{"compound": "tetragonal intermetallic Sc2RhGa", "space_group": "P4/mmm", "method": "r2SCAN", "shear modulus [GPa]": 42.7, "elastic modulus (E) [GPa]": 113, "Poisson ratio": 0.33, "density [g/cm^3]": 6.17, "bulk modulus [GPa]": 110, "Ranganathan–Ostoja-Starzewski anisotropy index": 1.2}